DFT-r2SCAN gives As on Si's site next to As on Si's site in α-quartz SiO2 in P3221 (remark: the host may rearrange around As_Si–As_Si(0)) a metastable (+1/0) donor level above the valence band of 1.85 eV and a metastable (0/-1) acceptor level above the valence band of 4.46 eV.
DFT-r2SCAN gives S migration by the vacancy mechanism in InGaAs2 (ordered zinc-blende, on As's site, paired with a vacancy of As, charge +2) (remark: The search reached its limit of time before it had tried every likely hop, so a lower path is likelier than usual; The guest and the vacancy have formal charges of one sign, so they may repel, and be kept together only by the definition; this method missed its lab check) a diffusion barrier along [0 1 0] of 2.32 eV.
DFT-r2SCAN predicts that the (311) surface of LiZnN in F-43m (ending in half a plane of Li over Zn, from the bulk band edges) has an IP of 3.6 eV.
DFT-r2SCAN gives the sodium-sodium pair (Na_Mg–Na_Mg) in MgO (magnesium oxide) a (0/-1) acceptor level above the valence band of 0.20 eV and a (-1/-2) double acceptor level above the valence band of 0.61 eV.
DFT-HSE06 gives Ge migration by the vacancy mechanism in InP in F-43m (zinc-blende, on In's site, paired with a vacancy of In, charge -2) a 3D migration barrier of 2.74 eV and a maximum E_saddle among steps that move the dopant of 2.78 eV.
DFT-r2SCAN predicts that the (101) surface of SrPdSn3 in I4mm (ending in half a plane of Sr over Sn and Pd and, on the other side, ending in half a plane of Sr over Sn and Sn) has a surface energy γ̄ (mean of top and bottom surfaces) of 0.67 J/m^2 and a directionally averaged mean tensile surface stress f of 1.0 N/m.
DFT-r2SCAN predicts that a Ce2N2Se(01-11) slab in P-3m1 (N termination above Ce) has an outward displacement of the outermost N atoms relative to the slab centre of -0.25 Å.
DFT-r2SCAN gives the zinc-vacancy pair (Zn_Ga–V_N) in GaN (gallium nitride) a lowest energy found at a separation of 3.23 Å relative to the nearest-neighbor pair (charge state +2) of 0.74 eV, a lowest energy found at a separation of 3.73 Å relative to the nearest-neighbor pair (charge state +2) of 0.90 eV, a lowest energy found at a separation of 3.74 Å relative to the nearest-neighbor pair (charge state +2) of 0.93 eV and a lowest energy found at a separation of 4.54 Å relative to the nearest-neighbor pair (charge state +2) of 0.90 eV.
r2SCAN with HSE06 band edges predicts that Zr vacancy in ZrSiO4 in I41/amd has a (-3/-4) transition level above the valence band of 2.40 eV and a (-3/-4) transition level below the conduction band of 4.05 eV.
r2SCAN with HSE06 band edges gives Al vacancy in MgAl2O4 in Cmcm a no. of unpaired e⁻ (charge -2) of 1 and a no. of unpaired e⁻ (charge -3) of 0.00.
DFT-HSE06 predicts that iodine replacing arsenic in GaAs (gallium arsenide) has a (+2/+1) double donor level above the valence band of 1.33 eV, a (+2/+1) double donor level below the conduction band of 0.02 eV and a (+1/0) donor level below the conduction band of 0.00 eV.
r2SCAN with HSE06 band edges gives selenium replacing arsenic in RhSbAs in P2_1/c (remark: further charges may be stable) a (+1/0) donor level above the valence band of 0.58 eV and a (+1/0) donor level below the conduction band of 0.01 eV.